DFT results

[LAK] cubic Mg-Hf-Ni compound MgHfNi4 [F-43m]: density of states within about 0.2 eV of the Fermi level = 0.685 states/eV per atom